DFT results

Crystal & Case & Method & Remark & Energy of the +2/0 charge transition level above the valence-band maximum of silicon [eV] & Distance of the (+2/0) trap level below E$_{C}$ of Si [eV] & (+2/0) charge transition level above the VBM of amorphous SiO$_{2}$ [eV] & Energy from the +2/0 transition level up to the amorphous SiO$_{2}$ CBM [eV] & Energy of the +1/0 charge transition level above the valence-band maximum of silicon [eV] & Distance of the (+1/0) trap level below E$_{C}$ of Si [eV] \\
\hline
near-interface O vacancy in SiO$_{2}$/Si(111) & 3.8 Å from interface 2 in a-SiO$_{2}$, coordinated by 2 Si & DFT-HSE06 & one site in one model; one charge is only metastable; this method missed its lab check & -0.62 & 1.75 & 2.98 & 4.50 & -1.55 & 2.68 \\